DFT results

formula  space group  method  result
GdCu2Ge2  I4/mmm  r²SCAN  shear modulus G 61 GPa; Young's modulus 155 GPa
Ti2NbPt  Ama2  r²SCAN  net magnetization 0.00 μB/atom
U3HfSb5  P63/mcm  r2SCAN+rVV10  net magnetization 0.89 μB/atom
CuHg2InSe4  I-42m  r²SCAN  calculated density 6.89 g/cm^3; energy relative to competing phases 2 meV per atom; crystal binding energy relative to isolated atoms 2.57 eV per atom; DOS at the Fermi level 0.01 per eV per atom